ScNi2Al3 (space group P6/mmm) (element: Sc) was studied in r2SCAN, harmonic, where its one-dimensional root-mean-square displacement of scandium at 298 K from r2SCAN equals 0.09 Å.